Computed values

RPBE run on interstitial C at the Σ9 (221)[1-10] symmetric tilt grain boundary in fluorite CoSi2, 0.79 solute atoms per nm² (remark: not checked against measurements) finished: ΔE_seg, most stable site, referenced to the like site in bulk CoSi2 (negative for binding) = -0.58 eV